r2SCAN gives Au2RuLa8 (C2/m) a hyperbolic bandwidth of 0.00 eV and a mean interband ε″ (800–2500 nm) of 51. r2SCAN predicts that BiAu3Ba4 (I4/mmm) has a hyperbolic bandwidth of 0.00 eV and a mean interband ε″ (800–2500 nm) of 12. r2SCAN predicts that Mo6Nb5Hf (Immm) has a hyperbolic bandwidth of 0.00 eV and a mean interband ε″ (800–2500 nm) of 36. r2SCAN gives Zn6Ag5Y3 (Immm) a hyperbolic bandwidth of 0.00 eV and a mean interband ε″ (800–2500 nm) of 50.